Computed values

Task: estimate the r2SCAN ΔSCF on r2SCAN+rVV10 geometries result for a surface Ni atom (bonded to 6 Si, and to Ti of the adsorbate; 1.2 Å below the adsorbate-free surface's top heavy atom; one of 2 alike) beside reacted TiCl4 (split into Cl3Ti (on Ni and Si) and Cl (on Si)) on clean NiSi(010) (Pnma setting, b the shortest axis) (0.89 nm⁻² coverage) (remark: its lab check passed, but had no case like this; the thin slab distorts; the surface is metastable, as it has a lower form; other products may be lower).
Answer: core-level Ni 2p3/2 binding-energy shift (relative to the substrate's own line) -0.50 eV, initial-state part of the Ni 2p3/2 shift (relative to the substrate's own line) -0.37 eV and final-state (screening) part of the Ni 2p3/2 shift (relative to the substrate's own line) -0.13 eV